Calculated properties

Task: estimate the LAK on r2SCAN geometries result for a Ga atom (bonded to 4 O; 2.70 Å from the defect) at an O vacancy holding two H (charge 0; as two H on metals; the missing O was bonded to 2 Ga and 2 Zn; nearest metals Ga at 1.8 Å, Zn at 2.1 Å, Ga at 2.7 Å, Zn at 2.7 Å and Zn at 3.6 Å) in reduced-density amorphous InGaZnO4 (ρ = 5.24 g cm⁻³) (remark: such values missed their lab check; a learned potential made the glass; includes a lasting rearrangement of the glass).
Answer: quadrupole coupling C_Q of ⁷¹Ga -14.6 MHz